Computed values

Crystal	Symmetry	Case	Functional	Result
monoclinic MoS4W	C2/m, no. 12	sheet, 2 layers thick	PBE+D3(BJ)	mean distance to the nearest neighbour 2.403 Å; height between the outermost atoms 9.217 Å; mean spacing of the layers 6.075 Å
monoclinic Ge2MoSi2W	C2/m, no. 12	(100) surface, film thickness 16.0 Å	PBEsol	mean distance to the nearest neighbour 2.601 Å; distance between the film's outermost nuclei 14.81 Å; shortest distance between two atoms 2.505 Å
orthorhombic Cu3Ni	Pmmm, no. 47	(110) surface, film thickness 6.2 Å	PBE	mean distance to the nearest neighbour 2.501 Å; distance between the film's outermost nuclei 4.202 Å; shortest distance between two atoms 2.460 Å
tetragonal CdCl2	P-4m2, no. 115	sheet, 2 layers thick	r²SCAN+D3(BJ)	mean distance to the nearest neighbour 2.481 Å